Calculated properties

Calculations on Sc$_{3}$HfAl$_{8}$ [R3m] with r2SCAN meta-GGA yield an average net Bader charge per Sc atom of 1.37 e, an average net Bader charge per Hf atom of 0.84 e and an average net Bader charge per Al atom of -0.62 e. With HSE06 hybrid DFT, we obtain for Cu$_{2}$NiIrO$_{6}$ [R3] a maximum absolute site-projected moment within Ni spheres of 1.68 μB, a maximum absolute site-projected moment within Cu spheres of 1.00 μB and a maximum absolute site-projected moment within Ir spheres of 0.60 μB. With r2SCAN meta-GGA, we obtain for NiAuSb [F-43m] (remark: metallic, and in good metals electrons carry most of the heat) an electronic heat conductivity λ$_{e}$ at 300 K by the Wiedemann–Franz–Lorenz law of 61 W/m·K, a B/G ratio of 6.11, a longitudinal elastic wave velocity (v$_{l}$) of 3.61 km s⁻¹, a transverse elastic wave velocity v$_{t}$ of 1.32 km s⁻¹, a mean sound speed of 1.50 km s⁻¹, a Debye temperature θ$_{D}$ of 170 K and a theoretical minimum κ$_{L}$ of 0.50 W/m·K. Calculations on BaN [Cmmm] with r2SCAN+rVV10 yield an EFG V$_{zz}$ (N) of 3.43 ×10²¹ V/m², an EFG asymmetry parameter η at the N site of 0.59, a magnitude of the N quadrupole coupling constant of 1.70 MHz and a max. NQR freq. (N) of 1.52 MHz.